1. rhombohedral Li₆CuGa₂ (101̄1) surface [#166]: DFT-r2SCAN surface energy 0.65 J/m²
2. BaTi(PO4)2 [C2/m]: DFT-HSE06 calculated least direct gap 4.49 eV
3. Ti2TaSi2 [P4/mbm], double counting: fixed, bands: pbesol, kelvin: 600: PBEsol+DMFT at 600 K with a fixed double counting magnetic ions' share of the states at the poorer edge of the gap by DMFT, taken as 0 if there is no gap or a wide band sets it 0.00 %
4. Fe5Co4Ge [R-3m]: DFT-r2SCAN formation energy -0.18 eV per atom
5. orthorhombic Ag₂NiF₄ [#55]: DFT-r2SCAN shear modulus 21 GPa, Young's modulus 58 GPa
6. triclinic MnGa₂ [#2]: DFT-r2SCAN volume 15.1 Å³ per atom
7. hexagonal V₄GaC₂ (202̄1) surface [#194]: DFT-r2SCAN work function 4.26 eV
8. rhombohedral MgTe₆O₁₃ (31̄2̄4) surface [#148]: DFT-r2SCAN surface energy 0.41 J/m²
9. tetragonal NdCo₉Ga₄ [#140], double counting: fixed, bands: r2scan, kelvin: 300: r2SCAN+DMFT at 300 K with a fixed double counting (remark: 4f levels left out) magnetic ions' share of the states at the poorer edge of the gap by DMFT, taken as 0 if there is no gap or a wide band sets it 0.00 %
10. orthorhombic MnCoAs (112) surface [#62]: DFT-r2SCAN work function 4.36 eV
11. monoclinic Cu₆Al₅ [#8]: DFT-r2SCAN formation energy -0.11 eV per atom
12. hexagonal Ti₃V₂Ge₃ [#193], double counting: fixed, kelvin: 600: r2SCAN+DMFT at 600 K with a fixed double counting, paramagnetic paramagnet's gap by DMFT 0.0 eV, mass enhancement by DMFT 1.25, electronic heat capacity coefficient γ by DMFT, per formula unit 18.6 mJ/(mol K²), paramagnet's largest lasting local moment along one axis by DMFT 0.22 μB, largest instantaneous local moment along one axis by DMFT 1.82 μB